Relaxed structures from a DFT study of Ti on C's site at the 90° Shockley partial in C (Fd-3m)

They can include metastable forms and reference structures, such as a clean host or a free molecule. Learned potentials proposed many of the starting structures, and made any amorphous part.

The defect in the dipole's cell (C575Ti), relaxed in r2SCAN:
576
Lattice="12.3639 -12.4029 0.0097 13.8274 12.4029 -0.0127 0 0 10.0687" pbc="T T T"
C 12.929 -10.568 0.019
C 14.339 -10.038 0.018
C 9.915 -8.519 0.015
C 14.278 -8.496 0.013
C 11.365 -7.99 0.014
C 15.698 -7.967 0.008
C 6.921 -6.464 0.014
C 11.34 -6.439 0.01
C 15.681 -6.445 0.005
C 8.395 -5.927 0.005
C 12.798 -5.925 0.009
C 12.817 -4.38 0.007
C 18.551 -3.971 0.004
C 14.281 -3.875 0.004
C 5.402 -3.848 0.004
C 9.896 -3.842 0.005
C 9.959 -2.288 0.007
C 14.351 -2.332 0.002
C 19.969 -2.121 0.004
C 2.362 -1.814 0.018
C 11.476 -1.79 0.006
C 2.201 -0.246 0.035
C 11.628 -0.244 0.016
C 0.716 0.266 0.02
C 4.984 0.316 0.047
C 13.114 0.259 0.002
C 13.254 1.806 0.004
C 22.375 1.775 0.013
C 4.836 1.891 0.007
C 8.999 1.93 0.016
C 19.252 2.217 0.023
C 14.745 2.312 0.001
C 23.817 2.336 0.008
C 10.431 2.378 0.005
C 19.27 3.81 0.013
C 10.486 3.903 0.002
C 14.817 3.858 0.002
C 20.76 4.348 0.008
C 11.933 4.397 0.001
C 16.303 4.363 0.003
C 11.954 5.93 0.001
C 16.319 5.921 0.002
C 9.078 6.44 0.006
C 13.4 6.443 0
C 17.789 6.443 0.004
C 9.071 7.952 0.01
C 13.382 7.985 -0.001
C 17.768 8.009 -0.001
C 10.496 8.474 -0.005
C 14.821 8.507 -0.001
C 14.758 10.054 0
C 8.776 0.448 0.172
Ti 20.485 -0.361 0.393
C 7.275 0.458 0.842
C 6.948 1.944 1.137
C 7.662 -3.814 1.234
C 7.674 -2.233 1.203
C 9.263 -1.74 1.249
C 15.291 0.237 1.24
C 8.328 2.476 1.246
C 5.482 4.457 1.229
C 10.759 -10.581 1.276
C 12.182 -10.048 1.276
C 12.112 -8.502 1.273
C 16.426 -8.472 1.26
C 9.153 -8.023 1.275
C 13.546 -7.982 1.27
C 9.131 -6.448 1.268
C 13.524 -6.441 1.267
C 17.839 -6.442 1.251
C 19.283 -5.956 1.261
C 6.18 -5.939 1.271
C 10.604 -5.925 1.269
C 14.967 -5.929 1.264
C 19.281 -4.456 1.268
C 10.617 -4.365 1.267
C 14.985 -4.396 1.263
C 6.17 -4.347 1.26
C 20.716 -3.95 1.301
C 12.101 -3.861 1.266
C 16.434 -3.904 1.26
C 16.493 -2.365 1.26
C 20.687 -2.428 1.313
C 3.132 -2.321 1.276
C 12.168 -2.314 1.266
C 17.944 -1.904 1.262
C 22.134 -1.903 1.272
C 4.591 -1.761 1.284
C 13.658 -1.81 1.261
C 22.138 -0.393 1.291
C 13.794 -0.265 1.254
C 18.099 -0.335 1.254
C 4.44 -0.199 1.344
C 9.516 -0.19 1.31
C 2.897 0.293 1.306
C 10.973 0.283 1.281
C 24.759 0.252 1.262
C 11.102 1.833 1.267
C 15.446 1.782 1.254
C 2.717 1.855 1.27
C 21.556 2.222 1.287
C 12.566 2.33 1.263
C 16.976 2.273 1.258
C 4.103 2.402 1.259
C 17.032 3.834 1.26
C 21.499 3.82 1.27
C 12.636 3.873 1.26
C 8.347 3.961 1.255
C 18.53 4.34 1.274
C 9.785 4.428 1.259
C 14.103 4.38 1.259
C 9.798 5.94 1.262
C 14.125 5.926 1.259
C 18.534 5.924 1.263
C 11.235 6.445 1.258
C 15.586 6.442 1.259
C 11.222 7.973 1.258
C 15.566 7.996 1.259
C 12.648 8.498 1.257
C 17.021 8.528 1.259
C 12.591 10.04 1.255
C 14.005 10.57 1.257
C 13.865 12.141 1.258
C 19.895 1.718 1.358
C 19.45 0.254 1.743
C 7.372 -0.158 2.316
C 6.208 2.47 2.434
C 12.933 -10.566 2.536
C 14.342 -10.034 2.536
C 9.916 -8.52 2.533
C 14.28 -8.494 2.529
C 11.366 -7.99 2.53
C 15.702 -7.969 2.524
C 6.921 -6.461 2.53
C 11.341 -6.44 2.527
C 15.685 -6.444 2.522
C 8.393 -5.922 2.523
C 12.798 -5.926 2.526
C 17.122 -5.941 2.515
C 12.816 -4.382 2.524
C 17.132 -4.431 2.519
C 8.396 -4.338 2.512
C 18.571 -3.962 2.524
C 14.279 -3.876 2.521
C 5.434 -3.818 2.524
C 9.89 -3.835 2.526
C 18.582 -2.475 2.535
C 22.827 -2.405 2.535
C 9.942 -2.277 2.53
C 14.345 -2.335 2.519
C 5.392 -2.22 2.516
C 2.355 -1.816 2.53
C 11.468 -1.786 2.53
C 15.805 -1.841 2.516
C 7.021 -1.698 2.451
C 15.926 -0.291 2.508
C 24.107 -0.277 2.539
C 2.197 -0.245 2.541
C 11.62 -0.243 2.544
C 17.373 0.175 2.496
C 22.627 0.214 2.529
C 0.723 0.266 2.529
C 13.115 0.261 2.528
C 17.641 1.743 2.547
C 13.255 1.806 2.521
C 22.374 1.771 2.528
C 4.811 1.941 2.525
C 8.967 1.879 2.514
C 14.745 2.312 2.516
C 23.817 2.334 2.522
C 10.416 2.355 2.522
C 10.478 3.893 2.518
C 14.818 3.86 2.517
C 6.204 3.965 2.47
C 11.93 4.391 2.518
C 16.304 4.366 2.518
C 20.76 4.353 2.531
C 7.633 4.455 2.505
C 11.952 5.926 2.517
C 16.321 5.926 2.517
C 7.638 5.954 2.514
C 9.08 6.442 2.522
C 13.399 6.44 2.516
C 17.796 6.451 2.519
C 9.074 7.952 2.534
C 13.382 7.983 2.516
C 17.779 8.027 2.515
C 10.5 8.473 2.523
C 14.82 8.505 2.516
C 14.756 10.052 2.516
C 11.86 10.552 2.521
C 19.95 -1.919 2.649
C 8.823 0.318 2.552
C 19.247 2.265 2.599
C 19.262 3.831 2.559
C 5.033 0.445 2.698
C 19.588 -0.419 3.045
C 6.523 0.453 3.375
C 18.095 -0.453 3.659
C 6.852 1.932 3.669
C 5.486 4.454 3.749
C 10.761 -10.584 3.796
C 12.184 -10.049 3.794
C 12.112 -8.503 3.79
C 16.425 -8.465 3.787
C 9.164 -8.004 3.791
C 13.546 -7.982 3.788
C 9.138 -6.44 3.784
C 13.523 -6.442 3.785
C 17.843 -6.44 3.77
C 6.179 -5.937 3.787
C 10.606 -5.92 3.785
C 14.966 -5.93 3.781
C 19.285 -5.949 3.781
C 10.62 -4.364 3.783
C 14.983 -4.401 3.78
C 19.289 -4.446 3.788
C 6.17 -4.35 3.78
C 20.723 -3.952 3.806
C 12.102 -3.86 3.782
C 16.427 -3.909 3.778
C 7.658 -3.814 3.77
C 16.474 -2.387 3.779
C 20.713 -2.443 3.838
C 3.122 -2.33 3.783
C 12.171 -2.315 3.783
C 7.667 -2.229 3.752
C 17.901 -1.939 3.773
C 22.094 -1.889 3.782
C 4.56 -1.762 3.78
C 13.657 -1.809 3.779
C 9.224 -1.74 3.808
C 13.791 -0.262 3.782
C 21.972 -0.315 3.764
C 4.292 -0.192 3.841
C 15.269 0.241 3.77
C 24.783 0.249 3.784
C 2.849 0.287 3.809
C 10.923 0.289 3.816
C 11.092 1.832 3.785
C 15.431 1.789 3.78
C 2.713 1.859 3.788
C 12.563 2.328 3.779
C 16.948 2.291 3.78
C 21.599 2.301 3.803
C 4.104 2.419 3.786
C 8.293 2.394 3.756
C 17.021 3.846 3.781
C 8.33 3.923 3.763
C 12.635 3.872 3.777
C 21.531 3.854 3.787
C 9.776 4.409 3.774
C 14.102 4.379 3.776
C 18.521 4.359 3.795
C 9.793 5.929 3.777
C 14.125 5.925 3.775
C 18.529 5.932 3.783
C 11.235 6.435 3.775
C 15.585 6.44 3.776
C 11.225 7.961 3.775
C 15.565 7.992 3.774
C 12.651 8.492 3.775
C 17.017 8.524 3.773
C 12.598 10.034 3.775
C 14.013 10.568 3.776
C 13.885 12.141 3.78
C 9.37 -0.194 3.856
C 20.138 1.742 3.869
C 20.505 0.193 4.017
C 6.431 -0.178 4.83
C 14.281 -8.492 5.047
C 11.366 -7.99 5.049
C 15.703 -7.962 5.042
C 6.92 -6.46 5.048
C 11.34 -6.439 5.045
C 15.687 -6.437 5.039
C 8.395 -5.925 5.039
C 12.798 -5.925 5.043
C 17.128 -5.932 5.032
C 12.815 -4.38 5.042
C 17.142 -4.414 5.036
C 8.4 -4.348 5.028
C 14.279 -3.875 5.039
C 18.589 -3.929 5.045
C 5.402 -3.847 5.039
C 9.896 -3.842 5.04
C 22.827 -2.419 5.035
C 5.344 -2.292 5.029
C 9.958 -2.287 5.042
C 14.345 -2.332 5.037
C 11.474 -1.79 5.04
C 15.811 -1.838 5.03
C 6.798 -1.724 4.963
C 15.968 -0.29 5.004
C 24.103 -0.287 5.028
C 17.5 0.188 4.965
C 22.65 0.189 5.002
C 13.109 0.26 5.038
C 17.68 1.74 5.009
C 13.25 1.807 5.039
C 4.837 1.892 5.041
C 8.999 1.929 5.05
C 14.738 2.314 5.036
C 23.82 2.332 5.046
C 6.21 2.449 4.966
C 10.431 2.377 5.038
C 19.263 3.823 5.049
C 10.487 3.902 5.035
C 14.814 3.861 5.036
C 6.199 3.954 4.998
C 7.632 4.443 5.019
C 11.933 4.396 5.035
C 16.299 4.368 5.037
C 20.758 4.355 5.042
C 7.638 5.945 5.025
C 11.956 5.928 5.034
C 16.317 5.924 5.037
C 9.08 6.436 5.036
C 13.401 6.441 5.034
C 17.787 6.449 5.038
C 9.075 7.946 5.046
C 13.385 7.982 5.034
C 17.768 8.012 5.033
C 10.502 8.464 5.029
C 14.823 8.505 5.034
C 14.761 10.051 5.036
C 11.86 10.543 5.029
C 12.935 -10.567 5.055
C 14.343 -10.035 5.054
C 9.916 -8.521 5.051
C 18.622 -2.402 5.053
C 20.071 -1.934 5.133
C 2.365 -1.814 5.053
C 2.208 -0.246 5.073
C 11.626 -0.244 5.051
C 0.729 0.265 5.06
C 4.984 0.316 5.081
C 22.38 1.765 5.051
C 19.255 2.24 5.063
C 8.777 0.447 5.207
C 20.401 -0.448 5.435
C 7.275 0.457 5.876
C 21.908 -0.443 6.142
C 7.674 -2.232 6.238
C 18.064 -0.325 6.243
C 6.948 1.943 6.171
C 10.763 -10.585 6.308
C 12.185 -10.05 6.31
C 12.112 -8.503 6.306
C 16.427 -8.471 6.294
C 9.152 -8.024 6.307
C 13.547 -7.981 6.304
C 9.13 -6.448 6.301
C 13.524 -6.44 6.301
C 17.84 -6.443 6.284
C 19.283 -5.961 6.292
C 6.179 -5.935 6.305
C 10.603 -5.925 6.303
C 14.968 -5.927 6.298
C 19.288 -4.463 6.299
C 10.617 -4.365 6.301
C 14.986 -4.394 6.296
C 6.17 -4.346 6.295
C 20.72 -3.976 6.33
C 12.099 -3.86 6.301
C 16.436 -3.898 6.292
C 7.662 -3.813 6.269
C 16.491 -2.362 6.288
C 3.133 -2.321 6.312
C 12.166 -2.314 6.301
C 17.938 -1.887 6.289
C 22.115 -1.944 6.293
C 4.592 -1.761 6.319
C 13.654 -1.809 6.296
C 9.263 -1.74 6.284
C 13.79 -0.263 6.291
C 9.516 -0.19 6.346
C 15.282 0.24 6.276
C 24.76 0.245 6.288
C 2.901 0.292 6.342
C 10.972 0.283 6.317
C 11.101 1.832 6.302
C 15.442 1.785 6.288
C 2.719 1.855 6.305
C 21.547 2.219 6.305
C 12.565 2.33 6.299
C 16.971 2.279 6.288
C 4.104 2.403 6.294
C 8.329 2.474 6.28
C 17.029 3.839 6.293
C 21.496 3.82 6.298
C 12.636 3.873 6.296
C 8.348 3.958 6.288
C 9.787 4.423 6.291
C 14.102 4.38 6.295
C 18.526 4.351 6.304
C 5.482 4.456 6.262
C 9.801 5.932 6.293
C 14.125 5.926 6.294
C 18.531 5.93 6.297
C 11.237 6.44 6.293
C 15.586 6.442 6.295
C 11.225 7.967 6.292
C 15.567 7.995 6.294
C 12.65 8.492 6.292
C 17.021 8.528 6.294
C 12.593 10.032 6.289
C 14.006 10.567 6.292
C 13.868 12.138 6.293
C 20.716 -2.48 6.363
C 4.442 -0.199 6.38
C 19.503 0.147 6.44
C 19.886 1.7 6.351
C 7.372 -0.159 7.351
C 17.12 -5.944 7.546
C 17.13 -4.435 7.549
C 8.396 -4.338 7.546
C 18.568 -3.971 7.547
C 18.583 -2.485 7.549
C 15.806 -1.838 7.545
C 7.021 -1.698 7.486
C 15.938 -0.286 7.535
C 24.061 -0.291 7.518
C 17.397 0.183 7.504
C 22.55 0.203 7.482
C 22.364 1.77 7.535
C 8.967 1.879 7.549
C 23.813 2.328 7.545
C 6.208 2.468 7.468
C 6.203 3.963 7.503
C 7.633 4.45 7.538
C 7.638 5.947 7.546
C 14.756 10.051 7.55
C 11.852 10.547 7.544
C 12.932 -10.568 7.569
C 14.341 -10.035 7.57
C 9.913 -8.523 7.563
C 14.279 -8.495 7.563
C 11.364 -7.992 7.563
C 15.701 -7.971 7.557
C 6.92 -6.462 7.562
C 11.34 -6.44 7.561
C 15.684 -6.446 7.555
C 8.393 -5.922 7.556
C 12.797 -5.926 7.559
C 12.816 -4.381 7.557
C 14.279 -3.876 7.554
C 5.434 -3.819 7.559
C 9.89 -3.835 7.56
C 22.821 -2.405 7.558
C 9.942 -2.277 7.565
C 14.345 -2.333 7.551
C 5.392 -2.22 7.551
C 19.97 -1.96 7.632
C 2.355 -1.817 7.565
C 11.468 -1.786 7.565
C 2.196 -0.246 7.576
C 11.621 -0.242 7.58
C 0.721 0.265 7.56
C 8.823 0.318 7.587
C 13.117 0.261 7.565
C 17.654 1.741 7.566
C 13.256 1.806 7.557
C 4.811 1.94 7.56
C 14.747 2.312 7.553
C 19.245 2.262 7.588
C 10.416 2.354 7.557
C 19.258 3.826 7.573
C 10.478 3.892 7.553
C 14.818 3.859 7.553
C 11.93 4.39 7.554
C 16.304 4.365 7.553
C 20.758 4.354 7.558
C 11.952 5.925 7.552
C 16.321 5.926 7.552
C 9.083 6.427 7.552
C 13.399 6.439 7.552
C 17.796 6.451 7.555
C 9.079 7.925 7.559
C 13.382 7.981 7.551
C 17.779 8.027 7.551
C 10.498 8.466 7.554
C 14.82 8.504 7.551
C 5.034 0.444 7.733
C 19.649 -0.466 7.857
C 6.523 0.453 8.41
C 18.143 -0.462 8.635
C 21.939 -0.3 8.744
C 20.525 0.287 8.673
C 6.851 1.932 8.704
C 10.75 -10.586 8.82
C 12.178 -10.052 8.825
C 12.108 -8.505 8.823
C 16.423 -8.468 8.821
C 9.164 -8.003 8.822
C 13.544 -7.984 8.821
C 9.139 -6.44 8.817
C 13.522 -6.443 8.818
C 17.838 -6.448 8.803
C 19.28 -5.96 8.811
C 6.179 -5.941 8.821
C 10.607 -5.92 8.818
C 14.964 -5.933 8.814
C 19.28 -4.465 8.814
C 6.17 -4.351 8.815
C 10.62 -4.364 8.817
C 14.981 -4.402 8.812
C 20.725 -3.988 8.816
C 12.103 -3.86 8.816
C 16.424 -3.914 8.807
C 7.658 -3.815 8.805
C 20.694 -2.497 8.837
C 16.476 -2.386 8.801
C 3.122 -2.33 8.817
C 12.173 -2.315 8.817
C 7.667 -2.23 8.786
C 17.906 -1.948 8.783
C 22.07 -1.895 8.805
C 4.56 -1.763 8.814
C 13.661 -1.809 8.813
C 9.224 -1.74 8.843
C 13.801 -0.263 8.817
C 15.29 0.24 8.805
C 24.749 0.25 8.792
C 2.847 0.286 8.843
C 20.138 1.749 8.801
C 11.093 1.833 8.821
C 15.443 1.786 8.814
C 2.711 1.857 8.822
C 12.565 2.328 8.815
C 16.962 2.284 8.811
C 21.599 2.311 8.814
C 4.103 2.417 8.82
C 8.293 2.394 8.791
C 17.027 3.84 8.815
C 8.33 3.923 8.798
C 12.636 3.872 8.812
C 21.533 3.857 8.816
C 18.524 4.348 8.823
C 5.483 4.45 8.782
C 9.776 4.408 8.81
C 14.103 4.379 8.812
C 9.793 5.927 8.813
C 14.125 5.925 8.811
C 18.531 5.927 8.816
C 11.234 6.436 8.811
C 15.585 6.44 8.811
C 11.222 7.964 8.809
C 15.565 7.992 8.809
C 12.648 8.494 8.808
C 17.017 8.523 8.809
C 12.593 10.038 8.804
C 14.008 10.569 8.807
C 13.869 12.139 8.8
C 4.291 -0.193 8.876
C 9.37 -0.194 8.891
C 10.924 0.289 8.851
C 6.431 -0.178 9.865
C 6.798 -1.724 9.997
C 15.996 -0.297 10.039
C 24.1 -0.28 10.048
C 17.563 0.187 10.004
C 17.7 1.733 10.046
C 6.209 2.45 10.001
C 6.198 3.954 10.033
C 17.116 -5.946 10.065
C 17.123 -4.439 10.068
C 8.4 -4.349 10.063
C 18.572 -2.471 10.066
C 22.821 -2.402 10.067
C 5.344 -2.292 10.063
C 15.823 -1.84 10.062
C 22.647 0.215 10.056
C 7.632 4.444 10.054
C 7.636 5.947 10.061
C 11.855 10.55 10.057
